Calculated properties

HSE06 on r2SCAN geometries run on amorphous InGaZnO4 (cooled at 270 K/ps), Zn atom (bonded to 4 O; 3.37 Å from the defect) at interstitial H (charge +1; as a hydroxyl; nearest metals Zn at 2.4 Å, Zn at 2.6 Å, In at 2.7 Å, Ga at 3.0 Å and In at 3.0 Å) (remark: such values missed their lab check; a learned potential made the glass; includes a lasting rearrangement of the glass) finished: C_Q(⁶⁷Zn) = 25.9 MHz